DFT results

## crystalline InGaZnO4 (R3m) at a substitutional Sb doping level of 1.4×10²¹/cm³ (In-site fraction 11.1%), host crystal with unmixed Ga and Zn layers at its undoped r2SCAN lattice constants, regularly spaced neutral dopants, without spin-orbit effects
r2SCAN meta-GGA results
remark: not checked against measurements
computed mean energy of the Sb s level in the gap (above the valence band edge): 1.55 eV
computed bottom of the Sb s level in the gap (above the valence band edge): 1.35 eV
computed top of the Sb s level in the gap (above the valence band edge): 1.63 eV
filling of the Sb s level in the gap: 100 %
share on Sb of the Sb s level in the gap: 31 %